DFT results

Calculations on AlS$_3$Si (space group P-31m, trigonal) with PBEsol yield a cell volume per atom of 19.0 A^3/atom.
With PBEsol, we obtain for ordered Rb$_{0.8}$K$_{0.2}$H (space group R-3m, rhombohedral) a cell volume per atom of 25.2 A^3/atom.
Calculations on BaBi$_2$O$_4$ (space group C2/m, monoclinic) with rVV10 yield a cell volume per atom of 19.6 A^3/atom.
Calculations on LuWN3 (space group C2/c) with r²SCAN yield a cell volume per atom of 14.9 A^3/atom.
With PBEsol, we obtain for Cr$_2$CuN (space group Pmmn, orthorhombic) a cell volume per atom of 9.9 A^3/atom.
Calculations on CuKMgSe$_2$ (space group P2/c, monoclinic) with PET-OMat-S (machine-learned potential) yield a cell volume per atom of 27.1 A^3/atom.
Calculations on Zr4Co3NiSi4 (space group Pm) with r²SCAN yield a cell volume per atom of 14.7 A^3/atom.
Calculations on Pb$_8$S$_5$SeTe$_2$ (space group Fmm2, orthorhombic) with r²SCAN yield a cell volume per atom of 29.5 A^3/atom.
Calculations on AgPt$_2$ (space group P2/m, monoclinic) with EAM (force field) yield a cell volume per atom of 15.1 A^3/atom.
Calculations on CoFe$_3$NiPt (space group P4mm, tetragonal) with PET-OMat-S (machine-learned potential) yield a cell volume per atom of 12.3 A^3/atom.
With HSE06, we obtain for AlLaO$_8$Ta$_2$ (space group P2, monoclinic) a cell volume per atom of 12.1 A^3/atom.
Calculations on AlGa$_2$La$_4$ (space group R-3m, rhombohedral) with PBEsol yield a cell volume per atom of 27.9 A^3/atom.